NbWSe3Te (space group No. 156), neutral Se vacancy (site 2 of 3), 24 atoms/cell by r2SCAN (remark: doubtful) => average DOS within approximately ±0.4 eV of the Fermi level 0.244 states/eV per atom